DFT results

PdAuSn8 [C222], (100) surface plane, 6.6 Å thick by DFT-r2SCAN => work function 4.00 eV
Mn2CoNiP2 [P2_1/m], (010) surface plane, 6.8 Å thick by DFT-PBEsol => density of states within about 0.2 eV of the Fermi level 0.730 states/eV per atom, spin polarisation near the Fermi level -15.58 %, largest spin moment on one atom 3.028 μB
Si3Ge [Cc], (010) surface, 10.0 Å film, hydrogen-capped by revPBE => ionization energy 4.07 eV
LaIn3 [Pm-3m], neutral H in an interstitial position, 32-atom host supercell by DFT-PBE => density of states within about 0.4 eV of the Fermi level 0.474 states/eV per atom
Cr2IBr5, 2D form by DFT-r2SCAN (remark: doubtful) => ionization energy 6.70 eV
SnSi4C5 [P3m1], neutral Si-site vacancy (site 1 of 4), 30-atom supercell, referenced to the pure elements by DFT-PBEsol => defect formation energy 7.34 eV
TiNbGe4 [F222] by DFT-PBEsol => density of states within about 0.2 eV of the Fermi level 0.340 states/eV per atom
2H-cadmium iodide by PBEsol+D3(BJ) => mean electron mass 0.38 m_e
hexagonal cadmium sulfide, (11-20) surface plane, 4.2 Å thick by HSE06@PBE => ionization energy 6.85 eV; vs measured: CdS (P63mc): ionisation energy = 7.21 eV
Be4TeO7 [F-43m], neutral Be-site vacancy, 48-atom host supercell by DFT-r2SCAN => net spin moment of the cell 2 μB, largest spin moment on one atom 0.278 μB
InGaAlN3 [P21] by DFT-PBE => mean electron mass 0.20 m_e
IrCo2Ga3 [P4/mmm], (110) surface plane, 8.3 Å thick by DFT-PBEsol => net moment 0.00 μB/atom